We ran DFT-HSE06 on tetragonal TiGaAl [I41/amd] and found that its near-Fermi-level density of states (DOS, window half-width ≈ 0.4 eV) is 0.324 states/eV per atom.
When neutral Rh on the Pt site in rhombohedral RhPt3Al4 [R3] (supercell of 32 atoms) is calculated with DFT-r2SCAN, the near-Fermi-level density of states (DOS, window half-width ≈ 0.4 eV) is 0.416 states/eV per atom.
When Zr substituting for Fe in awaruite (Ni3Fe) (1 of 8 replaced) is calculated with DFT-PBEsol, the energy of substitution is -0.87 eV.
When the neutral Zn vacancy in tetragonal YSc2Zn [P4/mmm] (supercell of 32 atoms) is calculated with r²SCAN+SOC, the near-Fermi-level density of states (DOS, window half-width ≈ 0.4 eV) is 1.241 states/eV per atom.
When trigonal CoCu3In6(11-20) surface [P3m1] (slab thickness = 8.9 Å) is calculated with DFT-HSE06, the computed energy gap is 0.00 eV.
When the neutral Te vacancy (site 3 of 4) in triclinic Hf3Zr2S6Te4 [P1] (supercell of 30 atoms) is calculated with rVV10 (remark: doubtful: it relaxed to a cell whose proportions differ from the given one's by over 8%), the near-Fermi-level density of states (DOS, window half-width ≈ 0.4 eV) is 0.415 states/eV per atom.
We ran HSE06+D3(BJ) on MgZnBi [C2/m] (remark: doubtful: it includes the strain energy of another functional's geometry) and found that its enthalpy of formation is -0.01 eV atom⁻¹.
We ran DFT-r2SCAN on Al substituting for Mn in tetragonal MnGa2Se4 [I-4] (1 of 5 replaced) and found that its total spin moment per cell is 19.07 Bohr magnetons and its largest on-site spin moment is 4.329 Bohr magnetons.
We ran DFT-PBEsol on hexagonal TaSn2(11-20) surface [P6222] (slab thickness = 8.9 Å) and found that its near-Fermi-level density of states (DOS, window half-width ≈ 0.2 eV) is 0.623 states/eV per atom.
We ran MACE-MPA-0 (machine-learned potential) on orthorhombic Ti5NbIr6 [Immm] and found that its lowest q = 0 optical phonon frequency ν_opt (minus sign if imaginary) is 77.28 cm⁻¹.
We ran DFT-PBEsol on monoclinic Ga3AlP2As2 [Pm] and found that its electron band mass is 0.12 m_0.
We ran DFT-PBEsol on Sb substituting for Nb in A15 Nb3Ir (1 of 24 replaced) and found that its near-Fermi-level density of states (DOS, window half-width ≈ 0.4 eV) is 0.751 states/eV per atom.